Calculated properties

Y5S6 (space group C2/m, no. 12) by DFT-PBEsol → density of states within about 0.4 eV of the Fermi level 0.342 states/eV per atom, shear modulus (Hill average) 49.41 GPa, Young's modulus (Hill average) 122.9 GPa, Poisson's ratio (Hill average) 0.243, longitudinal speed of sound in a polycrystal 5.771 km/s, transverse speed of sound in a polycrystal 3.361 km/s
La3Co2Sn7 (space group P2/m), neutral Sn-on-Co antisite, 24-atom cell by r2SCAN+rVV10 → density of states within about 0.4 eV of the Fermi level 0.463 states/eV per atom